Task: estimate the r²SCAN result for cubic perovskite RbMgF3 in Pm-3m, no. 221.
Answer: m*_DOS (electrons) 0.48 m_e, effective density of states in the conduction band at 300 K 8.3e+18 cm⁻³, spacing of the two lowest CBs 2.21 eV, effective mass of holes 4.2 m_e, hole density-of-states effective mass 14 m_e and effective density of states in the valence band at 300 K 1.4e+21 cm⁻³

Task: estimate the r²SCAN + spin-orbit coupling result for CrNiRuGa in F-43m.
Answer: spin magnetisation 0.70 T

Task: estimate the r²SCAN result for CrPd6Te2 in I4mm, no. 107.
Answer: average Bader volume of Cr 11.1 Å^3, average Bader volume of Pd 17.0 Å^3 and average Bader volume of Te 26.0 Å^3

Q: What does r²SCAN give for ScMnPd2 in Fm-3m?
A: The stiffness coefficient c11 is 143 GPa, the stiffness coefficient c12 is 120 GPa and the stiffness coefficient c44 is 58.8 GPa.

Q: What does r²SCAN+rVV10 give for MoO2(NO3)2 in P21/c, no. 14?
A: The m*_DOS (electrons) is 6.4 m_e, the effective density of states in the conduction band at 300 K is 4e+20 cm⁻³, the spacing of the two lowest CBs is 0.00 eV, the effective mass of holes is 4.9 m_e, the hole density-of-states effective mass is 8.1 m_e and the effective density of states in the valence band at 300 K is 5.7e+20 cm⁻³.

Q: What does r²SCAN give for LaCuZnGe2 in I-4m2, no. 119?
A: The density ρ is 7.30 g/cm³.

Q: What does r²SCAN give for Cu4Ge in Imma?
A: The width of the photon-energy range with hyperbolic dispersion is 0.00 eV and the average imaginary part of the interband relative permittivity (800–2500 nm) is 38.

Task: estimate the r²SCAN result for LaGa3 in C2/m, no. 12.
Answer: optical absorption per unit volume of a small spherical particle in water between 400 and 700 nm 11 μm²/μm³ and optical absorption per unit volume of a small spherical particle in water between 700 and 1350 nm 4.1 μm²/μm³

Q: What does r²SCAN give for AgSn5As4 in I4/mmm, no. 139?
A: The principal EFG component V_zz at the Ag site is 2.92 ×10²¹ V/m² and the η of the EFG at Ag is 0.00.

Task: estimate the r²SCAN result for Co3Ir in Pmmm, no. 47.
Answer: density of states at the Fermi level 0.74 per eV per atom

Q: What does r²SCAN give for Sc3CuC4 in Immm, no. 71?
A: The resistivity × MFP, worst axis is 31.2 ×10⁻¹⁶ Ω m².

Q: What does r²SCAN give for V2FeGa in Ama2, no. 40?
A: The formation enthalpy is -0.2 eV/atom.

Q: What does r²SCAN give for Sc6PdCu2 in Immm?
A: The volume magnetization μ_0M is 0.049 T and the spin polarization of the density of states at the Fermi level is 15 %.

Task: estimate the r²SCAN + spin-orbit coupling result for α-SrSiO3 in C2/c, no. 15.
Answer: valence-band spin splitting Δ_v 0.00 meV, spin-splitting parameter α of the valence band 0.00 eV Å, SOC-induced conduction-band spin splitting 0.00 meV and spin-splitting coefficient α_CB 0.00 eV Å

Q: What does r²SCAN+rVV10 give for KLiThTe3 in P21/m, no. 11?
A: The K 3p orbital occupancy per atom is 6.0, the K 3p-band center vs. VBM (occupied states) is -13.52 eV, the Th 6d orbital occupancy per atom is 2.4, the Th 5f orbital occupancy per atom is 0.6, the Th 5f-band center vs. VBM (occupied states) is -0.81 eV and the Te 5s orbital occupancy per atom is 1.7.

Task: estimate the r²SCAN result for ErCo3B2 in P6/mmm.
Answer: mean net atomic charge of Er from Bader analysis 1.54 e, mean net atomic charge of Co from Bader analysis -0.20 e and mean net atomic charge of B from Bader analysis -0.47 e

Task: estimate the r²SCAN result for PtSi64 in R-3m, no. 166.
Answer: shear modulus G 66.6 GPa, Young's modulus of elasticity 163 GPa, Poisson ratio 0.22, density ρ 2.54 g/cm³, bulk modulus 97.0 GPa and universal anisotropy 0.21

Q: What does r²SCAN give for IrZn in C2/m?
A: The real relative permittivity (n² − k²) at 633 nm is 5.4 and the absorptive part ε_2 of the complex permittivity for 633 nm light is 27.

Q: What does r²SCAN give for Y5Ir2Sb in I4/mcm?
A: The formation enthalpy is -0.9 eV/atom.

Task: estimate the r²SCAN+U shifted to the HSE06 gap result for Ag3Cr(PO4)2 in C2/m.
Answer: n_∞ 1.93, high-frequency dielectric constant 3.74, 589 nm refractive index 1.97, optical birefringence (λ → ∞) 0.025, optical anisotropy Δn (589 nm) 0.030 and Abbe number 31

Task: estimate the r²SCAN+rVV10 shifted to the HSE06 gap result for RbNa2ScBr6 in R3, no. 146.
Answer: optical absorption edge at 1 μm⁻¹ (direct transitions only) 4.80 eV, computed onset energy in excess of the band gap E_g 0.01 eV, optical absorption edge at 10 μm⁻¹ (direct transitions only) 4.82 eV, absorption coefficient at 589 nm from direct transitions 0.00 per μm and ideal PCE at 0.5 μm absorber thickness (direct transitions only) 0.0 %

Q: What does r²SCAN+rVV10 give for Sr8As5Te in I-4, no. 82?
A: The average Bader volume of Sr is 20.5 Å^3, the average Bader volume of As is 43.4 Å^3 and the average Bader volume of Te is 47.1 Å^3.

Task: estimate the r²SCAN result for Pd5AuAl in P4/mmm, no. 123.
Answer: volume per atom 16 Å3/atom

Q: What does HSE give for K3BrF2 in Immm?
A: The computed band-gap energy is 6.0 eV.